Computed values

Crystal & Symmetry & System & Theory & Remark & Theoretical VBM–CBM gap [eV] & expt. \\
\hline
LuSi2TaO8 & I-4 & - & PBEsol & - & 3.48 & - \\
triclinic Ag₂TlBiI₄Br₂ & #1 & - & r2SCAN & - & 2.38 & - \\
rhombohedral CaZrSb₂ & #160 & - & HSE06 & - & 0.00 & - \\
orthorhombic CaMgAgLa & #44 & - & HISS & - & 0.00 & - \\
orthorhombic Ca₂CuSi & #38 & using the Ca₂IrSi cell parameters & HSE06 & - & 0.00 & - \\
LaY5Al4 & P4/mmm & - & HSE06 & - & 0.00 & - \\
orthorhombic Rb₂Na₂MgZn₃P₄ & #42 & - & r2SCAN50 & - & 3.38 & - \\
monoclinic Zr₂GaN & #12 & - & LDA (VWN) & - & 0.00 & - \\
rhombohedral AgTaCl₆ & #148 & +1.5% equibiaxial strain in (0001), other strain components zero & RS-DDH+SOC & - & 4.20 & - \\
triclinic CaCl₄ & #2 & - & LDA & - & 2.36 & - \\
NaSrCaInBr6 & R3 & on the lattice of NaCaCdInBr6 & HSE03+SOC & - & 3.71 & - \\
rhombohedral CsLiH₂ & #160 & - & PBEsol & - & 2.06 & - \\
rhombohedral Pt₃Te₄Se₂ & #146 & - & SCAN+rVV10 & - & 0.00 & - \\
tetragonal Ti₆Co₄CuAg & #139 & - & rVV10 & - & 0.00 & - \\
trigonal BaTa₂O₆ & #162 & under biaxial strain of -1.5% in the (112̄0) plane & HSE06 & - & 5.90 & unstrained BaTa2O6 (orthorhombic): band gap = 4.1 eV \\
Bi2O2Se & I4/mmm & - & HSE06 & - & 1.15 & - \\
rhombohedral Pt₄Cu₃ & #146 & - & HSE06 & - & 0.00 & - \\
tetragonal AgAlSiS₄ & #82 & +1% equibiaxial strain in (001), other strain components zero & M06-HF & - & 9.06 & - \\
tetragonal Zr₂Ti₄CuAgN₂ & #139 & - & r2SCAN+D3(BJ)+SOC & - & 0.00 & - \\
trigonal RbLi₅Bi₂ & #156 & - & r2SCAN+D3(BJ) & - & 0.21 & - \\
triclinic AgAuN₄Te₂ & #2 & uniaxial [010] strain of +1.5% & HLE17 & - & 0.39 & - \\
triclinic Zn₄HfSn₃O₁₂ & #2 & - & r2SCAN & - & 2.54 & - \\
InGa2AlSb4 & Amm2 & - & PBEsol & doubtful: the gap is so narrow that the bands may be crossed or inverted & 0.04 & - \\
trigonal B₃As₂Sb & #156 & - & GLLB-SC & - & 1.08 & - \\
trigonal LaLi₂InO₄ & #164 & - & B3PW91 & - & 3.35 & - \\
cubic ZnTe & #216 & under biaxial strain of +2.25% in the (111) plane & MS2 & - & 1.32 & unstrained ZnTe (F-43m): band gap = 2.3 eV (bulk) \\
Cs4BaSr3Bi4 & I-42m & - & TASK & - & 2.54 & - \\
CdAu2Al & P4/mmm & - & HISS+SOC & - & 0.00 & - \\
tetragonal SrLaRh₂N₂ & #115 & - & r2SCAN & - & 0.00 & - \\
Pb2CaS3 & P-3m1 & - & WC & - & 1.03 & - \\
tetragonal Mg₂Zn₃Te₅ & #119 & +1.5% strain along the [110] axis, no transverse cell relaxation & HSE12s & - & 2.45 & - \\
rhombohedral SnGeSSe & #160 & - & PBEsol & doubtful: the k-points may have missed a band edge, or a crossing of bands & 0.29 & - \\